Simulation summary

crystal & symmetry & case & experiment & functional & remark & result \\
\hline
AlBAs2 & R3m & (11-20) surface, 9.3 Å film & - & PBE & - & average nearest-neighbor distance 2.168 angstrom; slab thickness d between the centres of the outermost atoms 8.373 angstrom; shortest nearest-neighbor distance 2.063 angstrom \\
PtFe3 & - & film with its surfaces parallel to the (111) planes, slab thickness of about 8 Å & - & PBEsol & - & D(E) averaged from about 0.2 eV below to about 0.2 eV above E_F 1.216 states/eV per atom; near-E_F spin polarization -59.18 %; largest on-site spin moment 2.796 μ_B \\
Nb2S3Se & P3m1 & neutral selenium on the sulfur site (Se_S) (site 1 of 3), 24-site supercell & - & PBE+D3(BJ) & - & average outward breathing displacement of the defect's nearest neighbours 0.070 angstrom; largest displacement of a host atom 0.072 angstrom \\
Pt2STe2Se & P3m1 & - & - & PBE+D3(BJ) & - & D(E) averaged from about 0.4 eV below to about 0.4 eV above E_F 0.286 states/eV per atom \\
diamond-cubic Ge & Fd-3m & (001) surface, 8.5 Å film, hydrogen-capped & - & r2SCAN & - & conduction band minimum below the vacuum level 3.3 eV \\
FeNbO2Se2 & P2/m & - & - & rev-vdW-DF2 & - & mean layer spacing 5.686 angstrom \\
ScInN2(11-20) surface & R-3m & 8.1 Å slab & - & PBEsol & - & average nearest-neighbor distance 2.173 angstrom; slab thickness d between the centres of the outermost atoms 6.450 angstrom; shortest nearest-neighbor distance 2.073 angstrom \\
ScZrGa2 & Pmmm & (110) surface, 4.8 Å film & - & PBEsol & - & D(E) averaged from about 0.2 eV below to about 0.2 eV above E_F 1.017 states/eV per atom \\
SrCu2N2(110) surface & P2/m & 10.0 Å slab & - & r2SCAN & - & E_surf 0.2 J m-2 \\
In2Ga3AlP6 & Cm & - & - & MACE-MPA-0 (machine-learned potential) & - & ΔH_f -0.4 eV/atom \\
1T-titanium disulfide & P-3m1 & neutral interstitial titanium (Ti_i), biaxial ε_∥ = +3% on (0001), 27 atoms/cell & - & PBE+D3(BJ) & - & D(E) averaged from about 0.4 eV below to about 0.4 eV above E_F 0.480 states/eV per atom \\
Fe6Co5Ni & Cmmm & - & - & r2SCAN+rVV10 & - & net spin moment 2.3 μB/atom \\
TiMoAl4 & Amm2 & -1% biaxial strain in the (010) plane, indexed on the ordered cell & - & PBEsol & - & D(E) averaged from about 0.4 eV below to about 0.4 eV above E_F 0.617 states/eV per atom \\
KAu5 & P6/mmm & Ba substituting for K, 1 in 6 & - & MS2 & doubtful: it includes the strain energy of another functional's geometry & substitution energy E_sub -1.6 eV \\
Mg2AlN2I & I-4m2 & neutral vacant nitrogen site (Va_N), pure-element reservoirs, 30-atom supercell & - & PET-OMat-S (machine-learned potential) & - & formation energy E_f 2.8 eV \\
BiCuSeO & P4/nmm & - & band gap 0.8 eV (ZrCuSiAs type) & HSE06 & - & calculated band gap 1.3 eV \\
Zn2SSe & R3m & neutral vacant zinc site (Va_Zn) (next to 3 S and 1 Se), 28-site supercell & - & r2SCAN & - & average outward breathing displacement of the defect's nearest neighbours -0.024 angstrom; largest displacement of a host atom 0.121 angstrom \\
In6As2SbP3 & Cm & - & - & PET-OMat-S (machine-learned potential) & - & compression modulus 45 GPa \\
Hf3WAl2C2 & P3m1 & boron incorporated on the carbon sublattice (B_C) (next to 3 Hf and 3 W), on 1 of 8 sublattice sites & - & PBE & doubtful: it includes the strain energy of another functional's geometry & substitution energy E_sub 0.2 eV \\
GaAl5 & C2/m & - & - & PBE & - & D(E) averaged from about 0.2 eV below to about 0.2 eV above E_F 0.404 states/eV per atom \\
Pt2GeSi(100) surface & Pmma & 4.9 Å slab & - & rev-vdW-DF2 & - & D(E) averaged from about 0.2 eV below to about 0.2 eV above E_F 0.170 states/eV per atom \\
Ti3CrN4 & P4/mmm & - & - & PBEsol & - & D(E) averaged from about 0.4 eV below to about 0.4 eV above E_F 0.438 states/eV per atom; largest on-site spin moment 2.056 μ_B \\
Sc2InAl2N5 & R-3m & - & - & PBEsol & - & ΔH_f -1.2 eV/atom \\
MnPtAs(110) surface & F-43m & 6.3 Å slab & - & PBEsol & - & D(E) averaged from about 0.2 eV below to about 0.2 eV above E_F 0.400 states/eV per atom; near-E_F spin polarization 38.08 %; largest on-site spin moment 3.786 μ_B \\
TiCoSi & P-62m & - & - & PBE & - & D(E) averaged from about 0.4 eV below to about 0.4 eV above E_F 0.700 states/eV per atom \\
MoSeS & P-3m1 & sheet, 4 layers & - & PBE+D3(BJ) & - & conduction band minimum below the vacuum level 4.6 eV \\
FeB-type titanium monosilicide(100) surface & Pnma & 9.7 Å slab & - & PBEsol & - & E_surf 2.6 J m-2 \\
BeCdHgSe3(11-20) surface & P3m1 & 6.1 Å slab & - & HSE06 & - & calculated minimum direct band gap 2.323 eV \\
Ga4Al3BN4As4 & P3m1 & Sb substituting for As (next to 3 Al and 1 Ga), 1 in 8 & - & PBEsol & - & unit cell dimension a 7.058 angstrom; lattice constant c 5.871 angstrom; mean dopant–neighbour distance over the 4 closest atoms 2.522 angstrom; relative change in volume per atom 1.814 % \\
Ge2SSe & P2_1/m & ultrathin sheet, 2L & - & rev-vdW-DF2 & - & conduction band minimum below the vacuum level 3.7 eV \\
Ru2GeSi(100) surface & P2_1 & 4.8 Å slab & - & PET-OMAD-S (machine-learned potential) & - & E_surf 2.0 J m-2 \\
Li4H8O4Br3Cl & Pm & - & - & PBEsol & - & G_VRH 15.98 GPa; Hill-averaged Young's modulus 40.20 GPa; maximum zone-centre phonon frequency ω_max of the modelled cell 3352 cm⁻¹; E_mix (ref. LiH2OCl and LiH2OBr, both Cmcm) 1.577 meV per atom; VRH Poisson's ratio 0.258; v_L (polycrystal) 4.319 km s⁻¹ \\